compound & space group & functional & remark & result \\
\hline
trigonal BaLuO$_6$Br & P312 & MACE-MPA-0 (machine-learned potential) & - & mean atomic volume 16.1 Å³ per atom \\
monoclinic CoPtAl$_5$ & Cm & PBEsol & - & Debye temperature from elastic constants 399.7 K \\
Na₂ThBr₂I₄ & No. 12 & DD-r2SCANH+SOC & - & calculated minimum direct band gap 5.498 eV \\
rhombohedral LaPd$_2$Sb & R-3m & LDA+SOC & doubtful: it includes the strain energy of another functional's geometry & ΔE$_f$ -0.82 eV atom⁻¹ \\